Simulation summary

According to PBE0-D3(BJ)//ωB97X-D3(BJ), the gas-phase ion-pair formation e⁻ + CH3Cl → CH2Cl⁺ + H⁻ + e⁻ (remark: not checked against measurements) has a 0 K thermochemical limit for the reaction of 12.32 eV. At the ωB97M-V//ωB97X-D3(BJ) level, the electron-induced dipolar dissociation of gaseous WFCl4 into F⁻ and WCl4⁺ (remark: not checked against measurements) shows a 0 K thermochemical limit for the reaction of 9.15 eV. At the B2GP-PLYP-D3(BJ)//ωB97X-D3(BJ) level, the gas-phase dissociative electron attachment e⁻ + Hf(NMe2)2(OiPr) → Hf(NMe2)2 + OiPr⁻ (remark: not checked against measurements) shows a 0 K thermochemical limit for the reaction of 3.34 eV. According to CCSD(T)//ωB97X-D3(BJ), the gas-phase ion-pair formation e⁻ + IrF(CO) → IrF⁻ + CO⁺ + e⁻ (remark: not checked against measurements) has a 0 K thermochemical limit for the reaction of 14.86 eV.